At the r²SCAN+rVV10 level, a (001) slab of CuAlCOCl4 in P-1, #2 (terminated by Cl over Cl and CuAlCO, from the bulk band edges) shows an IP of 7.66 eV.